Computed values

r²SCAN+SOC run on V4WRu (space group Cmmm) finished: V/N = 13.6 A^3/atom
DFT (r2SCAN) run on orthorhombic Mg3 O4 Zn1 (100) surface (space group Imm2), 5.2 Å thick film finished: surface energy σ = 1.32 J/m²
DFT (r2SCAN) run on CuAuIn4 (space group I422) finished: density of states N(E) averaged over approximately EF ± 0.4 eV = 0.330 states/eV per atom
r²SCAN+SOC run on Ta2RuPt (space group I4/mmm), neutral Ta vacancy, 32-atom cell finished: density of states N(E) averaged over approximately EF ± 0.4 eV = 0.689 states/eV per atom